Computed values

Q: What does r2SCAN+rVV10 give for a C atom (in a molecule with no bond to the surface; bonded to 2 H, O and C; one of 3 alike) of intact adsorbed Sb(OEt)3 on α-cristobalite SiO₂(101) with 4.9 Q³ silanols/nm² (adsorbate coverage of 0.61 per nm²)?
A: The bond length C-H is 1.09 Å, the bond length C-O is 1.44 Å, the bond length C-C is 1.51 Å and the height above the adsorbate-free surface's top heavy atom is 2.9 Å.